Calculated properties

Compound, Space group, System, Theory, Remark, Result
h-BN, -, boron-site silver (Ag_B), HSE06, this charge state isn't settled, "minimum Ag–N interatomic distance in charge state +1 1.96 Å; Ag off-site displacement, q = +1 1.29 Å; minimum Ag–N interatomic distance in charge state 0 2.09 Å; Ag off-site displacement, q = 0 1.23 Å; minimum Ag–N interatomic distance in charge state -1 2.10 Å; Ag off-site displacement, q = -1 1.21 Å"
wurtzite AlN, -, aluminum-site silver (Ag_Al), DD-RSH-CAM, -, "minimum Ag–N interatomic distance in charge state +4 2.14 Å; Ag off-site displacement, q = +4 0.76 Å; minimum Ag–N interatomic distance in charge state +1 2.15 Å; Ag off-site displacement, q = +1 0.01 Å; minimum Ag–N interatomic distance in charge state 0 2.14 Å; Ag off-site displacement, q = 0 0.07 Å"
ordered Sc0.125Al0.875N, Cm, "scandium-site silver (Ag_Sc), ordered phase of the alloy", DD-RSH-CAM, -, "minimum Ag–N interatomic distance in charge state +4 2.12 Å; Ag off-site displacement, q = +4 0.78 Å; minimum Ag–N interatomic distance in charge state +1 2.13 Å; Ag off-site displacement, q = +1 0.04 Å; minimum Ag–N interatomic distance in charge state 0 2.12 Å; Ag off-site displacement, q = 0 0.08 Å"
β-Si3N4, -, silicon-site silver (Ag_Si), r²SCAN, this charge state isn't settled, "minimum Ag–N interatomic distance in charge state 0 1.98 Å; Ag off-site displacement, q = 0 0.14 Å; minimum Ag–N interatomic distance in charge state -1 2.03 Å; Ag off-site displacement, q = -1 0.16 Å"
wurtzite GaN, P63mc, interstitial Ag, HSE06, this charge state isn't settled, minimum Ag–N interatomic distance in charge state +2 2.07 Å